Calculated properties

the gas-phase reaction BBr3 → BBr2 + Br was studied in a collision-limit estimate on r2SCAN-D4//PBE0-D3(BJ) with Lindemann falloff (remark: not checked against measurements), where its log10 of the upper-bound first-order rate constant (s⁻¹) at 300 °C under 100 Pa of N₂ equals -22.8.
the aqueous conversion of [Ga(HO2)2(H2O)4]⁺ (octahedral, singlet, ligand bound by 2 O, protonated at O ×2) to [Ga(HO2)2(H2O)3]⁺ (trigonal bipyramidal, singlet, ligand bound by 2 O, protonated at O ×2) (balanced by liquid water; ligand, in any protonation state: peroxide) was studied in r2SCAN-D4/SMD//B3LYP-D4 with no outer waters (remark: not checked against measurements), where its standard Gibbs energy change at 25 °C equals 18.8 kJ mol⁻¹.
A surface O atom (bonded to H and 3 Al; donating an H bond to O; 0.1 Å below the adsorbate-free surface's top heavy atom) beside reacted acetic acid (split into C2H3O2 (on Al) and H (on O)) on bare alpha-Al₂O₃ (0001) (0.73 nm⁻² coverage) was studied in r2SCAN+rVV10 (remark: other products may be lower), where its d_O-H equals 1.03 Å, its minimum O–Al bond length equals 1.83 Å, its largest bond length d(O–Al) equals 2.01 Å and its d(H···O) of the donated H-bond equals 1.52 Å.
Within hybrid DFT (HSE06), F_O in amorphous In-Ga-Zn-O (In:Ga:Zn = 2:1:2) (where the host O had bonds of 1.90 Å to Ga and 2.05, 2.05 and 2.05 Å to Zn, Fermi level at the bottom of the conduction band, with respect to 1/2 F₂ and 1/2 O₂) (remark: a learned potential made the glass; not checked against measurements; one site in one model) is found to have an E_form, charge state +1 of -1.05 eV.
Within LDA on r2SCAN geometries, the intrinsic stacking fault (ISF) on (111) in gallium monophosphide (F-43m) is found to have a fault-induced potential step ΔV (electron potential energy), crossing towards the cation face of -0.018 eV.
Within r2SCAN + a wind-force scattering model, the jump of one host Ti atom into a neighboring Ti vacancy in Al2Ti (Cmmm) (3.78 Å jump with fractional vector 0, -0.31, 0, with the a axis shorter than b) (remark: this method missed its lab check; may depend on the cell's size; another atom leaves its site on the way; the calculated sign isn't robust; its sign is often wrong in transition metals) is found to have an electron-wind parameter K = ρZ_wind for I ∥ jump vector, counted negative when the wind drives the atom along the electron flow of 37 μΩ·cm.
An O vacancy (charge +1; the missing O was bonded to 2 In, 1 Ga and 1 Zn; nearest metals Ga at 1.8 Å, In at 2.0 Å, Zn at 2.4 Å, In at 2.7 Å and In at 3.6 Å) in amorphous In-Ga-Zn oxide (In:Ga:Zn = 5:1:6) was studied in DFT (r2SCAN) (remark: not checked against measurements; a learned potential made the glass; this form is never the stable one in HSE06), where its RMS field spread σ_B of the whole In, Ga and H EPR hyperfine pattern about its center of gravity equals 84.7 mT, its square root of the second central moment of the full EPR spectrum due to In, Ga and H hyperfine interactions without the nucleus contributing most equals 47.6 mT and its participation ratio P of the spin distribution (~160-atom cell, whole cell = 1) equals 0.059.
The etch step (*N)2(*NH)SiBr + HF(g) + H2O(g) → (*N)2(*NH)SiF + HBr(g) + H2O(g) (HF replacing Br, with H2O as the proton's relay) on β-Si₃N₄(0001) (NH₂: 6.0 nm⁻², NH: 6.0 nm⁻²) (periodic slab with a lateral area of 1.50 nm²) was studied in HSE06-D3(BJ)//r2SCAN+rVV10 (remark: not checked against measurements), where its combined adsorption energy E_ads of both molecules in the pre-reaction complex (negative if favourable) equals -1.14 eV, its ΣE(isolated products) − ΣE(isolated reactants) equals -0.37 eV, its energy change on forming the adsorbed products from the separated reactants equals -1.16 eV and its E(both gaseous products desorbed) − E(both adsorbed) equals 0.80 eV.
Within vdW-DF2, H₂S on clean Ta-terminated θ-TaN(0001) (coverage 1.12 per nm², reacted: split into S (on Ta) and 2 × H (on Ta), 2 S-H bonds opened) (remark: the same calculation in r2SCAN+rVV10 missed its lab check; the surface is metastable, as it has a lower form; other products may be lower) is found to have an adsorption energy with surface reaction, referenced to the gas-phase molecule (exothermic negative) of -5.62 eV.
the gas-phase reaction W(PF3)6 → W(PF3)5 + PF3 was studied in ωB97M-V//PBE0-D3(BJ) (remark: this method missed its lab check), where its DH_298 (bond dissociation enthalpy) equals 208.2 kJ mol⁻¹, its free energy change ΔG for the reaction at 298 K, 1 bar equals 146 kJ mol⁻¹, its free energy change ΔG for the reaction at 500 K, 1 bar equals 101 kJ mol⁻¹ and its free energy change ΔG for the reaction at 700 K, 1 bar equals 57 kJ mol⁻¹.
a stack of two identically oriented WSe₂ monolayers gliding from the AbA BcB to the AbA CaC arrangement (layers pressed together at 8 GPa, registry given from bottom to top, anions as capital letters) was studied in rev-vdW-DF2 (remark: not checked against measurements), where its lattice parameter fixed to that of the isolated monolayer equals 3.299 Å, its change in the vacuum-to-vacuum electric potential difference, top minus bottom equals 259.2 mV, its reversible 2D polarisation P_⊥ (half the absolute change in perpendicular dipole moment per unit area) equals 1.148 pC/m, its 2D stiffness coefficient C11 of a single layer equals 124.9 N/m and its 2D stiffness coefficient C12 of a single layer equals 22.6 N/m.
An In-site vacancy (V_In) in indium gallium zinc oxide (P2/m) (Ga and Zn ordered in rows, charge -2, spin 1/2, on the In site with 6 O at a mean 2.19 Å, about Cs symmetry, nucleus: O with 1 Zn at 2.02 Å and 2 In at 2.23 Å, with the most spin) was studied in r2SCAN on HSE06 geometries, where its ¹⁷O quadrupole coupling constant equals -12.0 MHz and its Voronoi atomic spin population ρ equals 0.787 electrons.
Within r2SCAN-D4//ωB97X-D3(BJ), the gas-phase dissociation SnCl(NMe2) → Sn(NMe2) + Cl (remark: not checked against measurements) is found to have a BDE at 0 K of 4.15 eV.
Within ωB97M(2)//PBE0-D3(BJ), the gas-phase reaction SiF3(OiPr) → SiF3(OH) + propene (remark: not checked against measurements) is found to have a one-step activation enthalpy at 298 K of 226.6 kJ mol⁻¹.
Within ωB97M-V//ωB97X-D3(BJ), the gas-phase silylation WH2Cp2 + SiH4 → WH(SiH3)Cp2 + H2 (remark: not checked against measurements) is found to have a molar reaction enthalpy Δ_rH at T = 298 K of -20.2 kJ mol⁻¹, a Gibbs free energy of reaction at 100 °C and 1 bar of -11.1 kJ mol⁻¹, a Gibbs free energy of reaction at 200 °C and 1 bar of -8.9 kJ mol⁻¹, a Gibbs free energy of reaction at 300 °C and 1 bar of -7.0 kJ mol⁻¹ and a Gibbs free energy of reaction at 400 °C and 1 bar of -5.3 kJ mol⁻¹.
Within DFT (r2SCAN), H in an interstitial position (Hᵢ) in vanadium aluminium carbide (P6₃/mmc) (most stable site, H next to 3 V and 3 Al and 1 C) (remark: rough, from a coarse k-mesh) is found to have a relaxation volume ΔV_rel of 0.6 Å³.